Formula  Case  Method  Remark  Result
free pair of neutral beryllium and gold atoms  lowest-energy state found, with respect to the isolated atoms  scalar-relativistic ωB97M-V  not checked against measurements  interaction energy ΔE_int at 1 Å 40.78 eV; interaction energy ΔE_int at 1.1 Å 25.00 eV; interaction energy ΔE_int at 1.2 Å 15.15 eV; interaction energy ΔE_int at 1.3 Å 8.847 eV; interaction energy ΔE_int at 1.4 Å 4.758 eV; interaction energy ΔE_int at 1.5 Å 2.092 eV
single Mo adatom on one layer of pseudomorphic Cu on Rh(111)  -  DFT (PBEsol)  the adatom is metastable, as it's lower once it enters or rearranges the surface; it's partly embedded in the top layer; the added element's arrangement is assumed  adatom–Rh bond length (shortest) at the most stable site 2.21 Å; zad − z_top(clean) at the lowest-energy site 0.08 Å; net atomic charge from Bader analysis at the most stable site 0.70 e; unsigned Hirshfeld spin moment of the adatom in its ground-state adsorption site 0.00 Bohr magnetons